Simulation summary

Ni(CH2CHCH2)2* → Ni(CH2CHCH2)(CH2CHCH)* + H* on the Si-terminated NiSi2(111) surface by RPBE//rev-vdW-DF2 => barrier height from the adsorbed reactant to the transition state 1.41 eV, transition-state energy referenced to the vapour-phase reactant -0.11 eV
isolated system of one neutral carbon atom and one neutral tantalum atom, lowest electronic state found, relative to the separate atoms by scalar-relativistic MP2 (remark: not checked against measurements) => interaction potential at an internuclear distance of 0.5 Å 663.2 eV, interaction potential at an internuclear distance of 0.6 Å 368.1 eV, interaction potential at an internuclear distance of 0.7 Å 209.5 eV